{"formula": "amorphous Ga₂O₃", "case": "Ga atom (bonded to 4 O; 3.89 Å from the defect) at an O vacancy (charge +2; the missing O was bonded to 3 Ga; nearest metals Ga at 2.3 Å, Ga at 2.4 Å, Ga at 2.7 Å, Ga at 3.0 Å and Ga at 3.3 Å)", "xc": "LAK on r²SCAN geometries", "remark": "such values missed their lab check; a learned potential made the glass", "nuclear quadrupole coupling constant C_Q of ⁷¹Ga [MHz]": 10.9}
{"formula": "adsorbate-free Ru(0001)", "case": "reaction OMe* → H2C=O* + H* (ligand's decomposition on a metal; following MeOH → OMe* + H), 1.01 nm² supercell", "xc": "transition-state theory on RPBE//r²SCAN+rVV10", "log k (base 10, s⁻¹), 100 °C": 3.6, "log k (base 10, s⁻¹), 200 °C": 5.5, "log k (base 10, s⁻¹), 300 °C": 6.8, "log k (base 10, s⁻¹), 400 °C": 7.7}